First-principles data

| crystal | symmetry | functional | result |
|---|---|---|---|
| AlGa₂NO₇ | Cm | SevenNet-0 (machine-learned potential) | lowest optical phonon at the zone centre (negative if imaginary) -112.8 cm⁻¹ |
| BaRuPb2O6 | R-3 | DFT-HSE06 | formation energy -1.26 eV per atom |
| Hf₄N₃ | I4/mmm | DFT-PBEsol | volume 13.0 Å³ per atom |
| MgTiN₂ | R-3m | DFT-HSE06 | calculated smallest direct gap 2.555 eV |